* monoclinic C₁₀H₁₇NO₃ (P2₁): r2SCAN+rVV10 electrons per atom (filled shells, C 2p) 2.7, band centre from the valence band top (filled shells, C 2p) -4.79 eV, electrons per atom (filled shells, H 1s) 0.7, band centre from the valence band top (filled shells, H 1s) -4.86 eV, electrons per atom (filled shells, O 2p) 4.5, band centre from the valence band top (filled shells, O 2p) -3.49 eV
* tetragonal NbNiIrGa (I4̄m2): DFT-r2SCAN electrons per atom (filled shells, Ga 4s) 1.1, band centre from the Fermi level (filled shells, Ga 4s) -7.99 eV, electrons per atom (filled shells, Ga 4p) 2.5, band centre from the Fermi level (filled shells, Ga 4p) -4.11 eV
* tetragonal In₈Ga₅Sn (I4̄): DFT-r2SCAN electrons per atom (filled shells, Ga 4p) 1.9, band centre from the Fermi level (filled shells, Ga 4p) -3.41 eV, electrons per atom (filled shells, Sn 5s) 1.5, band centre from the Fermi level (filled shells, Sn 5s) -6.75 eV, electrons per atom (filled shells, Sn 5p) 2.4, band centre from the Fermi level (filled shells, Sn 5p) -3.04 eV
* tetragonal Mo₂Fe₅SiB₂ (P4/mbm): DFT-r2SCAN electrons per atom (filled shells, Mo 4d) 5.2, band centre from the Fermi level (filled shells, Mo 4d) -3.12 eV, electrons per atom (filled shells, Fe 3d) 6.9, band centre from the Fermi level (filled shells, Fe 3d) -2.44 eV, electrons per atom (filled shells, Si 3p) 2.9, band centre from the Fermi level (filled shells, Si 3p) -4.86 eV
* monoclinic Ba₈Ga₂Sn (C2/m): DFT-r2SCAN electrons per atom (filled shells, Ba 5p) 6.0, band centre from the Fermi level (filled shells, Ba 5p) -14.50 eV, electrons per atom (filled shells, Ga 4s) 1.7, band centre from the Fermi level (filled shells, Ga 4s) -5.37 eV, electrons per atom (filled shells, Ga 4p) 3.5, band centre from the Fermi level (filled shells, Ga 4p) -0.82 eV
* orthorhombic Er₃B₅O₁₂ (Pmna): DFT-r2SCAN electrons per atom (filled shells, Er 5d) 1.2, band centre from the valence band top (filled shells, Er 5d) -3.15 eV, electrons per atom (filled shells, B 2p) 1.0, band centre from the valence band top (filled shells, B 2p) -5.43 eV, electrons per atom (filled shells, O 2p) 4.9, band centre from the valence band top (filled shells, O 2p) -3.09 eV
* tetragonal Pt₇InP₂ (I4/mmm): DFT-r2SCAN electrons per atom (filled shells, Pt 5d) 8.9, band centre from the Fermi level (filled shells, Pt 5d) -3.92 eV, electrons per atom (filled shells, In 5s) 1.1, band centre from the Fermi level (filled shells, In 5s) -7.00 eV, electrons per atom (filled shells, In 5p) 2.2, band centre from the Fermi level (filled shells, In 5p) -4.87 eV
* monoclinic Ca₂CrAsO₆ (P2₁/m): r2SCAN+U electrons per atom (filled shells, O 2p) 5.1, band centre from the valence band top (filled shells, O 2p) -3.29 eV
* rhombohedral Gd₃Ag₂Al₇ (R3̄m): DFT-r2SCAN electrons per atom (filled shells, Gd 5d) 2.3, band centre from the Fermi level (filled shells, Gd 5d) -2.00 eV, electrons per atom (filled shells, Gd 4f) 7.0, band centre from the Fermi level (filled shells, Gd 4f) -5.26 eV, electrons per atom (filled shells, Ag 4d) 9.7, band centre from the Fermi level (filled shells, Ag 4d) -5.91 eV
* monoclinic Au₄Sn₂Sb (P2₁/m): DFT-r2SCAN electrons per atom (filled shells, Au 5d) 9.7, band centre from the Fermi level (filled shells, Au 5d) -4.77 eV, electrons per atom (filled shells, Sn 5s) 1.7, band centre from the Fermi level (filled shells, Sn 5s) -6.98 eV, electrons per atom (filled shells, Sn 5p) 2.6, band centre from the Fermi level (filled shells, Sn 5p) -3.66 eV
* monoclinic CoMnFe(PO₄)₃ (Pm): r2SCAN+U electrons per atom (filled shells, P 3p) 1.0, band centre from the valence band top (filled shells, P 3p) -5.68 eV, electrons per atom (filled shells, O 2p) 5.0, band centre from the valence band top (filled shells, O 2p) -3.52 eV
* monoclinic Ca₃Pd₂Zn₄ (C2/m): DFT-r2SCAN electrons per atom (filled shells, Pd 4d) 9.7, band centre from the Fermi level (filled shells, Pd 4d) -2.98 eV, electrons per atom (filled shells, Zn 3d) 10, band centre from the Fermi level (filled shells, Zn 3d) -7.37 eV